Calculated properties

With r2SCAN meta-GGA, we obtain for cubic RuAu$_3$ [No. 221] (constrained to the RuPt$_3$ lattice) (remark: without LO-TO splitting) a top optical phonon of 221 cm-1. Calculations on cubic Tl$_3$TaTe$_4$ [No. 217] with HSE06 hybrid DFT (remark: without LO-TO splitting) yield a top optical phonon of 221 cm-1. Calculations on tetragonal CsRb$_2$TaPo$_4$ [No. 121] with r²SCAN+D3(BJ) (remark: without LO-TO splitting) yield a top optical phonon of 179 cm-1. Calculations on tetragonal LaNiRuGe$_2$ [No. 119] with HSE06 hybrid DFT (remark: without LO-TO splitting) yield a top optical phonon of 280 cm-1. Calculations on GaInAsSb [Pmm2] with r2SCAN meta-GGA (remark: without LO-TO splitting) yield a top optical phonon of 224 cm-1. With HSE06 hybrid DFT, we obtain for monoclinic HgV$_2$O$_6$ [No. 12] (remark: without LO-TO splitting) a top optical phonon of 1045 cm-1. Calculations on orthorhombic Co$_4$GaAlSn$_2$ [No. 47] with HSE12s (remark: doubtful; without LO-TO splitting) yield a top optical phonon of 315 cm-1. Calculations on orthorhombic SrAl$_2$S$_2$Se$_2$ [No. 66] with GGA-PBEsol (remark: without LO-TO splitting) yield a top optical phonon of 474 cm-1. With BEEF-vdW, we obtain for Ag3TaS3Te [R3m] (remark: without LO-TO splitting) a top optical phonon of 385 cm-1. Calculations on orthorhombic Cd$_2$Mg$_3$S$_3$Se$_2$ [No. 44] with PET-OMAD-S (machine-learned potential) (remark: without LO-TO splitting) yield a top optical phonon of 365 cm-1. With r²SCAN+D3(BJ)-ATM, we obtain for hexagonal SrHgO$_2$ [No. 194] (constrained to the CaHgO$_2$ lattice) (remark: without LO-TO splitting) a top optical phonon of 824 cm-1. Calculations on orthorhombic SbOF [No. 33] with HSE06+D3(BJ) (remark: without LO-TO splitting) yield a top optical phonon of 741 cm-1. Calculations on La2PdGe [Amm2] with PET-MAD-S 1.6 (machine-learned potential) (remark: without LO-TO splitting) yield a top optical phonon of 145 cm-1. Calculations on cubic V$_3$Ga [No. 223] (constrained to the Nb$_3$Ga lattice) with GGA-PBEsol (remark: without LO-TO splitting) yield a top optical phonon of 164 cm-1. Calculations on LaPd4Al3 [R-3m] with r2SCAN meta-GGA (remark: without LO-TO splitting) yield a top optical phonon of 329 cm-1. With HSE06+D3(BJ), we obtain for triclinic AuSH [No. 2] (remark: without LO-TO splitting) a top optical phonon of 4110 cm-1.